HSE06 predicts that K2NaP in No. 63 has a computed band gap of 0.83 eV. HSE06 predicts that CsRbPdP2 in Cmcm has a computed band gap of 1.67 eV. r²SCAN+rVV10 predicts that CsBi2ClF6 in No. 44 has a computed band gap of 4.89 eV. HSE06 predicts that ScOCl in No. 166 has a computed band gap of 5.13 eV. HSE06 gives AgBSe2 in No. 122 a computed band gap of 2.56 eV. HSE06 predicts that CuAlSi2As4 in No. 121 has a computed band gap of 0.69 eV. HSE06 gives Ba2PbWO6 in No. 148 a computed band gap of 3.01 eV. PBEsol gives CaTbBiTe in P4/mmm (remark: 4f levels left out) a computed band gap of 0.00 eV.